Calculated properties

Compound	Symmetry	System	Theory	Result
Y2NS	R3m, rhombohedral	-	r²SCAN	reflectance (450 nm) 18 %; reflectance (550 nm) 31 %; reflectance (633 nm) 30 %; reflectance (650 nm) 30 %
C36H30Cl6Te3	R-3, rhombohedral	-	r²SCAN+rVV10	volume 12.1 Å³ per atom
NpBr3F	Ima2, orthorhombic	-	r²SCAN+rVV10	hole mass (along a) 1.7 m_e; hole mass (along b) 5.4 m_e; hole mass (along c) 12 m_e
AgBr4Cl	P-1, triclinic	-	r²SCAN+rVV10	mean Bader basin volume (Ag) 20.3 Å³; mean Bader basin volume (Br) 31.7 Å³; mean Bader basin volume (Cl) 27.0 Å³
Co6O5F7	P1	-	r²SCAN+U	mean Bader charge (Co) 1.72 e; mean Bader charge (O) -1.02 e; mean Bader charge (F) -0.74 e
Co2SnP	Pmmn	-	r²SCAN	energy of formation -0.30 eV per atom
platinum sesquisulfide (Pt2S3)	R-3m, rhombohedral	-	HSE06	calculated band gap 0.00 eV
ZrInS2	P3m1, trigonal	-	r²SCAN+rVV10	wavelength (dip in reflectance) 580 nm; reflectance (dip in reflectance) 26 %
UInFeS3	Cmcm, orthorhombic	-	r²SCAN	electrons per atom (filled shells, U 5f) 2.9; band centre from the Fermi level (filled shells, U 5f) -1.05 eV; electrons per atom (filled shells, S 3p) 4.5; band centre from the Fermi level (filled shells, S 3p) -3.96 eV
InLi2SbBr6	R-3, rhombohedral	-	r²SCAN	r2SCAN gap without the coupling 2.09 eV
ZrSr7N6	Pbcn, orthorhombic	-	r²SCAN	electron density of states mass 0.41 m_e; effective density of conduction states at 300 K 6.6e+18 per cm³; distance to the next conduction band 0.70 eV; hole mass 9.5 m_e; hole density of states mass 10 m_e; effective density of valence states at 300 K 8e+20 per cm³
SnIn5	C2/m, monoclinic	-	r²SCAN	width of hyperbolic range 0.00 eV; mean interband ε2 from 800 to 2500 nm 37
Zr5Mg	Cmmm, orthorhombic	-	r²SCAN	nearest neighbours (Mg–Zr) 3.17 Å; nearest neighbours (Zr–Zr) 3.18 Å
Sn2Ga4In3	P-1, triclinic	-	r²SCAN	elastic constant (C24) 1.7 GPa; elastic constant (C25) 2.5 GPa; elastic constant (C26) 0.8 GPa; elastic constant (C34) 0.2 GPa; elastic constant (C35) -1.3 GPa; elastic constant (C36) -1.7 GPa
Sn2ZnSr	P2_1/m, monoclinic	-	r²SCAN	reflectance (450 nm) 53 %; reflectance (550 nm) 47 %; reflectance (633 nm) 48 %; reflectance (650 nm) 48 %
Sn2CrBaF8	P-1, triclinic	Sn-119 Mossbauer data	r²SCAN+rVV10	isomer shift against CaSnO3 or SnO2 (Sn) 3.53 mm/s; quadrupole splitting (Sn) 1.20 mm/s; field gradient Vzz (Sn) -14.1 ×10²¹ V/m²; field gradient's asymmetry (Sn) 0.39